Calculated properties

1. Ca1 La1 Mg1 O6 Ta1 (R3): DFT-r2SCAN density 6.44 g/cm³, energy above competing phases 18 meV/atom, cohesive energy 6.66 eV/atom
2. F1 Mg1 P1 Sr1 (P63mc): DFT-r2SCAN density 3.21 g/cm³, energy above competing phases 49 meV/atom, cohesive energy 4.21 eV/atom
3. titanium tungsten boride (Ti5WB9) (Cmcm): DFT-r2SCAN density 6.24 g/cm³, energy above competing phases 4 meV/atom, cohesive energy 6.82 eV/atom, states at Fermi level 0.17 per eV per atom
4. TaMoMn4 (P63mc): DFT-r2SCAN density 9.81 g/cm³, energy above competing phases 61 meV/atom, cohesive energy 4.43 eV/atom, states at Fermi level 0.68 per eV per atom